We ran DFT-r2SCAN on Si$_3$Ge$_5$ in Pmm2, no. 25 (+0.75% isotropic strain within the (100) plane) and found that its lowest optical phonon frequency at Γ (imaginary shown as negative) is 86.00 cm-1.
We ran PBE+D3 on LiAg$_2$Al in Fm$\bar{3}$m, no. 225 and found that its lowest optical phonon frequency at Γ (imaginary shown as negative) is 107.0 cm-1.
We ran Stillinger-Weber (force field) on Cd$_2$SSe in R3m, no. 160 (+0.5% isotropic strain within the (0001) plane) and found that its lowest optical phonon frequency at Γ (imaginary shown as negative) is 84.57 cm-1.
We ran MACE-MPA-0 (machine-learned potential) on Mg$_2$Sn in Fm$\bar{3}$m, no. 225 (lattice fixed to that of Mg$_2$Pb) and found that its lowest optical phonon frequency at Γ (imaginary shown as negative) is 165.5 cm-1.
When HfNb2N3 in P2/m is calculated with PET-OMat-S (machine-learned potential), the lowest optical phonon frequency at Γ (imaginary shown as negative) is -152.3 cm-1.
When NiAl$_3$ in I4/mmm, no. 139 is calculated with DFT-PBE, the lowest optical phonon frequency at Γ (imaginary shown as negative) is 120.5 cm-1.
When MgZn3O4 in Cm (-2.4% biaxial strain in the (100) plane) is calculated with MACE-MPA-0 (machine-learned potential), the lowest optical phonon frequency at Γ (imaginary shown as negative) is 97.72 cm-1.
When a freestanding sheet of PbSe (ε$_{biax}$ = +1.2% in plane) is calculated with optB88-vdW, the lowest optical phonon frequency at Γ (imaginary shown as negative) is -33.34 cm-1.
We ran DFT-PBEsol on L11 NiCu (at 3 gigapascals) and found that its lowest optical phonon frequency at Γ (imaginary shown as negative) is 141.4 cm-1.
When cubic perovskite MgTiO$_3$ is calculated with PBE+U, the lowest optical phonon frequency at Γ (imaginary shown as negative) is -235.9 cm-1.
We ran DFT (LDA) on Be$_4$Se$_3$S in P$\bar{4}$3m, no. 215 (-2% isotropic strain within the (111) plane) (remark: doubtful) and found that its lowest optical phonon frequency at Γ (imaginary shown as negative) is 138.2 cm-1.
When PbCdH4 in P4/mmm is calculated with PET-MAD-S 1.6 (machine-learned potential), the lowest optical phonon frequency at Γ (imaginary shown as negative) is -567.2 cm-1.
We ran rigid-ion Morse (force field) on Sr$_2$ZrSnO$_6$ in I4/m, no. 87 and found that its lowest optical phonon frequency at Γ (imaginary shown as negative) is -45.21 cm-1.
When BiSbSe$_3$ in R3m, no. 160 is calculated with PBE+D3(BJ), the lowest optical phonon frequency at Γ (imaginary shown as negative) is 48.03 cm-1.
We ran SevenNet-0+D3(BJ) (machine-learned potential) on Al$_5$AsSb$_4$ in Imm2, no. 44 and found that its lowest optical phonon frequency at Γ (imaginary shown as negative) is 50.67 cm-1.
We ran PET-MAD-S 1.6 (machine-learned potential) on TaWSi$_4$ in Cmmm, no. 65 (-0.75% [001] uniaxial strain) and found that its lowest optical phonon frequency at Γ (imaginary shown as negative) is 164.6 cm-1.
When ThOs$_2$Si$_2$ in I4/mmm, no. 139 (-1.5% [001] uniaxial strain) is calculated with DFT-PBEsol, the lowest optical phonon frequency at Γ (imaginary shown as negative) is 97.77 cm-1.
We ran DFT-PBE on Al2PSb in R3m (+0.8% biaxial strain in the (0001) plane) and found that its lowest optical phonon frequency at Γ (imaginary shown as negative) is 78.05 cm-1.
When WMoSe$_4$ in P$\bar{6}$m2, no. 187 is calculated with rev-vdW-DF2, the lowest optical phonon frequency at Γ (imaginary shown as negative) is 23.46 cm-1.
We ran DFT-PBEsol on ZrGeO$_4$ in P$\bar{4}$m2, no. 115 and found that its lowest optical phonon frequency at Γ (imaginary shown as negative) is -76.32 cm-1.
We ran SevenNet-l3i5+D3(BJ) (machine-learned potential) on PCl3 in P63 and found that its lowest optical phonon frequency at Γ (imaginary shown as negative) is 31.84 cm-1.
When ZrSiO4 in F-43m (-1.5% biaxial strain in the (110) plane, other dimensions held) is calculated with rigid-ion Morse (force field), the lowest optical phonon frequency at Γ (imaginary shown as negative) is -89.25 cm-1.
When In$_2$S$_3$ in R$\bar{3}$m, no. 166 (-1.5% isotropic strain within the (0001) plane) is calculated with DFT (LDA), the lowest optical phonon frequency at Γ (imaginary shown as negative) is -72.11 cm-1.
We ran DFT (LDA) on PbGe$_3$ in P3m1, no. 156 (lattice fixed to that of SnGe$_3$) (remark: doubtful: differences from other cells or methods may come from unequal k-meshes, smearings or other settings) and found that its lowest optical phonon frequency at Γ (imaginary shown as negative) is 19.70 cm-1.